DFT results

crystal  space group  system  method  remark  result
Ti4CuAu3  Pmm2, No. 25  -  PBEsol  -  magnetic moment 0.0 Bohr magnetons per atom
MgAl3SnN5  I-4, No. 82  (1 0 1) slab  r2SCAN  may be polar  specific surface energy 2.5 J/m²